First-principles data

Formula	Functional	Remark	d_min(adatom–Ta) at the lowest-energy adsorption site [Å]	Vertical distance above the outermost atom of the clean surface, at the minimum-energy site [Å]	Bader charge at the preferred adsorption site [e]	Magnitude of the Hirshfeld atomic spin population N↑ − N↓ of the adatom at the minimum-energy site [Bohr magnetons]
single Co adatom on Ta(110) with 0.25 ML Sn substituted into the top layer	r2SCAN+rVV10	functionals disagree on its spin; the added element's arrangement is assumed	2.44	1.28	-0.53	1.63